Simulation summary

A neutral O vacancy (V_O) (2-fold site) in Zr2La2O5Te2 (I4/mmm) (simulation box of 33 atoms) was studied in hybrid DFT (HSE06), where its computed widest band gap in the vicinity of the Fermi level equals 1.678 eV and its computed E_gap (HOMO-LUMO) equals 1.678 eV.